Computed values

| formula | symmetry | system | theory | remark | result |
|---|---|---|---|---|---|
| Bi3SbTe6 | R-3m | interstitial F, an ordered alloy, with the pure elements as reservoirs | HSE | a lower state may be missing; not checked against measurements | formation energy with Fermi level in mid gap -2.07 eV; most stable charge with Fermi level in mid gap -1 e; formation energy with Fermi level at valence band top (charge +1) -2.01 eV; formation energy with Fermi level at valence band top (charge -1) -1.71 eV |
| loss of one O atom from adsorbed HCOOH to the Mo(321) surface, leaving CHOH* and O*, at a (CH3)3CN precoverage of 3.0 per nm² | - | 1.67 nm² surface supercell | rev-vdW-DF2 | this method missed its lab check on clean surfaces' barriers; the layer has a lower arrangement that the search missed; counts from the reactant's rearranged layer; the search may have missed a lower arrangement of the layer; the clean surface's cell may differ in width | energy of the transition state less that on the clean surface, both relative to the gas 0.28 eV |
| (101)-oriented alpha-cristobalite SiO2 with 4.9 Q3 Si-OH surface sites per nm² | - | band of the rock of CH2 bonded to C and Mo (one mode per cell) at the reacting site after the step O-MoCl4* + AlEt3 → O-MoEtCl3* + AlEt2Cl (earlier: MoCl5 binds at O-H and loses Cl as HCl), 1.6 nm² supercell | r²SCAN+rVV10 | such values missed their lab check in r2SCAN+rVV10; the product may have lower forms | harmonic wavenumber 749 cm-1; harmonic wavenumber with D in place of H 552 cm-1 |
| Re | P63/mmc | O_i diffusion, at the highest-energy saddle point for 3D diffusion, O coordinated by 4 Re | r²SCAN | - | shortest O-Re distance 1.92 Å; distance of O from the nearest ideal Re site 1.56 Å; length of O's hop 1.64 Å |
| orthorhombic YF3 | Pnma | Br on F's site, on the 4c site with 3 Y + 8 F neighbours at a mean 2.63 Å | r²SCAN with HSE06 band edges | such peaks were too low in GaN | emission peak if radiative (electron capture at charge +1) 6.26 eV |
| lithium-doped Hf0.5Zr0.5O2, antipolar orthorhombic phase (Pbca), 6.25% of cation sites doped, 4.69% of oxygen sites vacant as compensation | - | σ = 0, single SQS configuration, Hf15Zr15Li2O61 | LDA | not checked against measurements | shortest edge of the pseudocubic cell 4.955 Å; middle edge of the pseudocubic cell 5.053 Å; longest edge of the pseudocubic cell 5.172 Å |
| elementary step Si2Cl6* → SiCl2SiCl3* + Cl* on CoSi(100) (Co/Si termination) precovered with 6.8 Cl nm⁻² | - | 1.17 nm² surface supercell | rev-vdW-DF2 | - | Si-Cl distance in the transition state (breaking bond) 2.37 Å; magnitude of the transition state's imaginary frequency (rigid slab) 23 cm-1; net Bader charge on the adsorbate in the transition state -0.36 e; zero-point correction to the forward barrier -0.01 eV |
| rutile (TiO2) | - | substitutional gallium on the titanium site next to substitutional aluminum on the titanium site (GaTi–AlTi), charge -1, spin 1/2, about C1 symmetry, nucleus: Ti with 6 O at 1.89 to 2.00 Å, 4.45 Å from the atom with the most spin | PBEsol on HSE06 geometries | this charge is never the stable one | isotropic ⁴⁷Ti hyperfine coupling a -0.23 MHz; axial ⁴⁷Ti hyperfine coupling b (A∥ = a + 2b) -0.14 MHz; quadrupole coupling eQVzz/h of ⁴⁷Ti -18.2 MHz; net spin on the atom (in its Voronoi cell) -0.001 electrons |
| β-Si3N4(0001), bare | - | reaction SiCl3* → SiCl2* + Cl* (further dissociation; following Si2Cl6 → SiCl3* + SiCl3*; the grafted Si is bonded to one N of the surface; SiCl3 = trichlorosilyl), surface cell area 1.50 nm² | RPBE//r²SCAN+rVV10 | not checked against measurements; the starting surface has a lower form | activation barrier 0.57 eV |
| clean (0001) facet of α-phase Al2O3 | - | ordered monolayer of the phosphonic acid C7H9O3P (R-PO(OH)2 → RPO3H* + H*, R = benzyl, H* on a surface anion), surface density 5.11 molecules per nm², 2 in each cell | rev-vdW-DF2 | this kind of calculation missed its lab check; such changes were mostly too negative; protons moved, so the layer isn't quite the equation's product; the molecules pull a cation off the surface, and may etch it | change in work function on coating (the step in the vacuum level, with no band bending) -0.80 eV |
| gallium vacancy in the vicinity of the interface between a pseudomorphic Al0.25Ga0.75N layer and GaN(0001) | - | GaN side of interface 1, the Ga-face (0001) of GaN facing Al0.25Ga0.75N, 1.0 Å in, 4 N neighbours | HISS | one site in one model; the same calculation in HSE06 missed its lab check | transition level above valence band of GaN (0/-1) 1.73 eV; transition level above valence band of GaN (-1/-2) 2.28 eV; transition level above valence band of GaN (-2/-3) 2.70 eV |
| GaN | - | beryllium interstitial next to substitutional iron on the gallium site (Be_i–Fe_Ga), charge +2, spin 5/2, about Cs symmetry, nucleus: Fe with 4 N at 1.95 to 2.10 Å, part of the defect and with the most spin | r²SCAN on HSE06 geometries | - | net spin on the atom (in its Voronoi cell) 4.001 electrons |